DFT results

When aqueous [Sc(C6H5O2)(H2O)6]²⁺ (pentagonal bipyramidal, singlet, ligand bound by 1 phenolic O, protonated at phenolic O; ligand, in any protonation state: catecholate) is calculated with ωB97M-V/SMD//B3LYP-D4 with no outer waters, the intrinsic atomic orbital charge on Sc is 1.43 e, the intrinsic atomic orbital charge on the catecholate ligand is -0.40 e, the mean intrinsic atomic orbital charge per water ligand is 0.16 e and the intrinsic atomic orbital charge on the most positive H is 0.441 e.